DFT results

| compound | system | functional | remark | total adsorption energy of the two co-adsorbed reactants (negative for exothermic adsorption) [eV] | reaction energy ΔE_r (free reactants → free products) [eV] | ΔE on going from isolated reactants to isolated products at the preferred site among those tested [eV] | energy of the adsorbed products relative to the separated reactants [eV] |
|---|---|---|---|---|---|---|---|
| SiO2 (amorphous) with 2.1 × 10¹⁴ OSiMe3/cm² and 2.1 × 10¹⁴ OH/cm² | etch step (*O)3Si(OSi(CH3)3) + HF(g) + NH3(g) → (*O)2SiF(OSi(CH3)3) + *OH + NH3(g) (HF breaking the Si-O back bond, with NH3 as the proton's relay), Si center with Si-O distances of 1.59, 1.61, 1.65 and 1.65 Å before reaction, 1.61 Å bond cleaved, 1.45 nm² simulation cell | HSE06-D3(BJ)//r2SCAN+rVV10 | not checked against measurements; one patch of a glass that a learned potential made; one site of one small amorphous model | -1.41 | -0.07 | -1.40 | -0.72 |